Calculated properties

According to ωB97M-V//ωB97X-D3(BJ), the gas-phase dissociation MnOCl2⁻ → MnOCl + Cl⁻ (remark: not checked against measurements; spin-contaminated) has a dissociation energy (T = 0 K) of 2.76 eV.
According to ωB97M-V//ωB97X-D3(BJ), the gas-phase dissociation Si(nPr)F3⁻ → SiF3 + nPr⁻ (remark: not checked against measurements; the ion is at best metastable; a dipole-bound anion wouldn't show in this basis) has a dissociation energy (T = 0 K) of 3.43 eV.
According to ωB97M-V//ωB97X-D3(BJ), the gas-phase dissociation SiOFBr⁺ → SiFBr⁺ + O (remark: not checked against measurements) has a dissociation energy (T = 0 K) of 4.30 eV.
At the ωB97M-V//ωB97X-D3(BJ) level, the fragmentation of gaseous ReOBr⁺ to ReO⁺ and a neutral Br atom (remark: not checked against measurements; a ground state's spin is unsure) shows a dissociation energy (T = 0 K) of 3.69 eV.
According to ωB97M-V//ωB97X-D3(BJ), the unimolecular decomposition AsOBr⁻ → Br + AsO⁻ in vacuum (remark: not checked against measurements) has a dissociation energy (T = 0 K) of 3.31 eV.
At the ωB97M-V//ωB97X-D3(BJ) level, loss of C₂H₄ from gas-phase SiH₂(C₂H₄)⁺ to form SiH₂⁺ (remark: not checked against measurements) shows a dissociation energy (T = 0 K) of 2.53 eV.
At the ωB97M-V//ωB97X-D3(BJ) level, the gas-phase dissociation AlMe2(NH3)⁺ → AlMe(NH3) + CH3⁺ (remark: not checked against measurements) shows a dissociation energy (T = 0 K) of 7.18 eV.
According to ωB97M-V//ωB97X-D3(BJ), the gas-phase dissociation InFCl2⁺ → InCl2 + F⁺ (remark: not checked against measurements) has a dissociation energy (T = 0 K) of 10.57 eV.
According to ωB97M-V//ωB97X-D3(BJ), the gas-phase dissociation MnI(CO)5⁻ → Mn(CO)5⁻ + I (remark: not checked against measurements; far from the other functionals; the double hybrid and the other functionals disagree) has a dissociation energy (T = 0 K) of 1.55 eV.
At the ωB97M-V//ωB97X-D3(BJ) level, the gas-phase dissociation SnCl3(OAc)⁻ → SnCl3 + OAc⁻ (remark: not checked against measurements) shows a dissociation energy (T = 0 K) of 2.70 eV.
At the ωB97M-V//ωB97X-D3(BJ) level, loss of OH from gas-phase TiF₂(OH)₂⁺ to form TiF₂(OH)⁺ (remark: not checked against measurements) shows a dissociation energy (T = 0 K) of 1.69 eV.
According to ωB97M-V//ωB97X-D3(BJ), the gas-phase dissociation CoCp(PH3)⁺ → CoCp + PH3⁺ (remark: not checked against measurements) has a dissociation energy (T = 0 K) of 4.96 eV.
At the ωB97M-V//ωB97X-D3(BJ) level, loss of C₂H₄ from gas-phase GeCl₂(C₂H₄)⁺ to form GeCl₂⁺ (remark: not checked against measurements) shows a dissociation energy (T = 0 K) of 1.45 eV.
According to ωB97M-V//ωB97X-D3(BJ), the gas-phase dissociation BH(OiPr)⁺ → B(OiPr) + H⁺ (remark: not checked against measurements) has a dissociation energy (T = 0 K) of 9.82 eV.
According to ωB97M-V//ωB97X-D3(BJ), the gas-phase dissociation InCl2(NSi2H6)⁺ → InCl(NSi2H6) + Cl⁺ (remark: not checked against measurements; the ion is at best metastable) has a dissociation energy (T = 0 K) of 7.65 eV.
According to ωB97M-V//ωB97X-D3(BJ), the gas-phase dissociation triaz⁻ → CH3CHNNNCH(CH3)2⁻ + CH3 (parent molecule: the neutral radical of the 1,3-diisopropyltriazenido ligand) (remark: not checked against measurements) has a dissociation energy (T = 0 K) of 2.89 eV.
At the ωB97M-V//ωB97X-D3(BJ) level, the gas-phase dissociation AlMe(NH2)⁺ → AlMe⁺ + NH2 (remark: not checked against measurements) shows a dissociation energy (T = 0 K) of 4.34 eV.
According to ωB97M-V//ωB97X-D3(BJ), the unimolecular decomposition IrHF₂⁻ → F + IrHF⁻ in vacuum (remark: not checked against measurements) has a dissociation energy (T = 0 K) of 4.55 eV.
According to ωB97M-V//ωB97X-D3(BJ), the gas-phase dissociation Rh(C5Me5)(C2H4)⁻ → Rh(C2H4)⁻ + C5Me5 (remark: not checked against measurements; spin-contaminated) has a dissociation energy (T = 0 K) of 3.62 eV.
According to ωB97M-V//ωB97X-D3(BJ), the breakup of the loosely bound anionic complex NHCl₂⁻ into free Cl⁻ and neutral NHCl in vacuum (remark: not checked against measurements) has a dissociation energy (T = 0 K) of 0.70 eV.
At the ωB97M-V//ωB97X-D3(BJ) level, the gas-phase dissociation iPrOH⁺ → CH3CHOH + CH3⁺ (parent molecule: isopropanol) (remark: not checked against measurements) shows a dissociation energy (T = 0 K) of 3.55 eV.
At the ωB97M-V//ωB97X-D3(BJ) level, the gas-phase dissociation GeH2(NMe3)⁻ (in loosely held pieces) → GeH(NMe3) + H⁻ (remark: not checked against measurements) shows a dissociation energy (T = 0 K) of 2.31 eV.
At the ωB97M-V//ωB97X-D3(BJ) level, the gas-phase dissociation GeMe3Et⁺ → GeMe2Et + CH3⁺ (remark: not checked against measurements) shows a dissociation energy (T = 0 K) of 4.67 eV.
According to ωB97M-V//ωB97X-D3(BJ), the gas-phase dissociation BH2(iPr)⁺ → BH(iPr) + H⁺ (remark: not checked against measurements) has a dissociation energy (T = 0 K) of 8.43 eV.